Calculated properties

Within DFT (r2SCAN), diffusion of the interstitial H along the Σ5 (310)[001] symmetric tilt grain boundary in θ-CuAl2 (remark: not checked against measurements) is found to have an E_seg relative to the same defect in bulk CuAl2 (negative = bound) of 0.02 eV.